GaAl3P4 (space group P-43m), interstitial O, an ordered alloy
functional: r2SCAN with HSE06 band edges
remark: a lower state may be missing
transition level above valence band (0/-2): 1.64 eV
transition level below conduction band (0/-2): 0.67 eV

Si2Cl6* → 2 SiCl3* on mixed Co/Si-terminated CoSi(100) with 2.6 CH2CHCH2/nm² preadsorbed, 1.17 nm² cell
functional: RPBE//rev-vdW-DF2
remark: it may split as it lands; the reactant is unbound in this method, so this means little
activation barrier from the adsorbed reactant: 1.72 eV

Al4Sb3As (space group P-43m), Gd on Al's site, an ordered alloy, in the growth that favours it most, with chemical potentials relative to the elements of -2.43 eV for Gd and 0 eV for Al
functional: r2SCAN+rVV10 with HSE06 band edges
remark: the guest's 4f shell is frozen; not checked against measurements
formation energy with Fermi level at valence band top (charge 0): 2.16 eV
formation energy with Fermi level in mid gap: 2.16 eV

cubic diamond (C), Si–B complex (SiC–BC), charge 0, spin 1/2, about C3v symmetry, nucleus: C with 3 C at 1.53 to 1.55 Å and 1 B at 1.54 Å, 1.54 Å from the atom with the most spin, mean of 3 alike
functional: r2SCAN on HSE06 geometries
net spin on the atom (in its Voronoi cell): 0.033 electrons

CH3CH(CH3)OH(ad) → CH3CH(CH3)O(ad) + H(ad) on Cp/Rh(111) (Cp precoverage 1.9 × 10¹⁴ cm⁻²), 1.57 nm² cell
functional: rev-vdW-DF2
remark: this method missed its lab check on clean surfaces' barriers; the clean surface's cell may differ in width
energy of the transition state less that on the clean surface, both relative to the gas: -0.08 eV

amorphous In-Ga-Zn oxide (In:Ga:Zn = 3:1:1), Zn atom (neighbours O at 1.98, 2.02, 2.08, 2.14 and 2.17 Å; nearest metal In at 2.89 Å), defect-free, quenched sample 7
functional: r2SCAN ΔSCF
remark: not checked against measurements; a learned potential made the glass
core-level Zn 2p binding-energy shift (relative to its element's mean in the defect-free film): 0.00 eV

V_O + 2 H near the m-HfO2(001)/a-SiO2 interface, 6.2 Å into the amorphous SiO2 from interface 1
functional: HISS
remark: one site in one model; includes a wider rearrangement of the stack; its depth differs with its charge; not checked against measurements
binding energy (positive if bound) relative to 2 free H atoms (charge +2 before and after): 1.94 eV

hexagonal Al3Ir (space group No. 194)
functional: PBEsol on rescaled r2SCAN geometries
bulk density of states at the Fermi level: 0.249 states/(eV atom)

amorphous InGaZnO_x (In/Ga/Zn molar ratio 2/3/1), In atom (bonded to 6 O; to 5 O without the defect; 2.66 Å from the defect) at interstitial H (charge -1; as a hydroxyl; nearest metals In at 2.6 Å, In at 2.7 Å, In at 2.7 Å, In at 2.8 Å and In at 2.9 Å)
functional: r2SCAN
remark: not checked against measurements; a learned potential made the glass; it may ionize in a larger cell; metals trap two of the electrons, and in HSE06 such forms are almost never as stable as charge +1; includes a lasting rearrangement of the glass; without the cell's charged background, about 0.2 eV higher per unit of positive charge; with the core hole its sign may differ
initial-state In 1s binding-energy shift (relative to its element's mean in the defect-free film): 0.04 eV
initial-state In 1s binding-energy shift (relative to the same atom without the defect): -0.35 eV

reaction Ru(chd)(CO)3* → Ru(chd)(CO)2* + CO* on Ru(10-15) precovered with 5.9 NH per nm², 1.69 nm² cell, chd: 1,3-cyclohexadiene
functional: RPBE//rev-vdW-DF2
remark: the layer rearranges into a higher form than its reference, and a lower one may exist; an adsorbed state may be short-lived; the search may have missed a lower arrangement of the layer
activation barrier from the adsorbed reactant: 0.21 eV

wurtzite ZnO:Ce with 2.08% cation-site substitution and 2.08% of cation sites vacant for charge compensation, stress-free, one quasi-random Zn46CeO48 cell
functional: r2SCAN+rVV10
remark: not checked against measurements
lattice constant a: 3.219 Å
lattice constant c: 5.220 Å

trigonal Al3Ni2 (space group No. 164), interstitial S (S_{i}) diffusion, at rest S takes a site of Ni and pushes that atom out, in the fastest direction, within the (001) plane, under 1 bar each of H2S and H2, as if the solution stayed dilute and no compound formed
functional: RPBE + harmonic transition-state theory on rescaled r2SCAN geometries and vibrations
remark: not checked against measurements; the lowest interstitial has a host atom off its site, which may take a high barrier to reach; in the undisturbed crystal it would dissolve less, bind to vacancies more strongly and perhaps move faster; one saddle of the network is mostly a move of host atoms, with an assumed prefactor; reaching this path from the most stable site may cost more
log10 of the permeability in atoms/(m s) (100 °C): -11.7
log10 of the permeability in atoms/(m s) (400 °C): 2.6
log10 of the permeability in atoms/(m s) (800 °C): 9.3